Y2InAl (space group Amm2) (on the lattice of Y2InSn) was studied in DFT (r2SCAN), where its average nearest-neighbour interatomic distance equals 2.997 Å and its average of the 9 shortest interatomic distances from the Al site equals 3.148 Å.
Within WC, rhombohedral ordered Sc0.5In0.5N (space group R-3m, no. 166) is found to have a volume per atom of 12.0 Å³ per atom.
Within hybrid DFT (HSE06), HfTi2Cu2NiAl3 (space group Amm2) is found to have a density of states N(E) averaged over approximately EF ± 0.2 eV of 0.330 states/eV per atom.
cubic NiAlGe (space group F-43m, no. 216) (uniaxially strained by +0.8% along [110]) was studied in DFT (PBEsol), where its volume per atom equals 14.6 Å³ per atom.